* Nb$_4$P$_2$O (P$\bar{6}$m2, hexagonal), at the lattice parameters of V$_4$P$_2$O: PBEsol mean distance to the nearest neighbour 2.109 Å, mean distance from the Nb site to its first shell of neighbours 2.209 Å
* AgVTe3O12 (P2): PBE+U volume 14 Å³/atom
* TiNbGe2Si2 (F222): PBEsol volume 15 Å³/atom
* Ga$_5$Al$_5$C$_6$N$_2$ (P3m1, trigonal): PBEsol lattice constant a 3.305 Å, lattice constant c 22.25 Å, density 4.604 g/cm³, mean distance to the nearest neighbour 1.946 Å
* Sc$_2$YAlO$_6$ (R3, rhombohedral): MACE-MPA-0+D3(BJ) (machine-learned potential) bulk modulus 164 GPa
* silver sulfobromide (Ag$_3$SBr) (R3, rhombohedral): PET-MAD-S 1.6 (machine-learned potential) volume 23 Å³/atom
* GaB$_2$N$_3$ (Cmcm, orthorhombic): HSE06 theoretical smallest direct gap 3.996 eV
* Hf$_3$VS$_8$ (P$\bar{3}$m1, trigonal), (0001)-plane biaxial strain: +2%: HSE03 largest spin moment on one atom 1.160 μB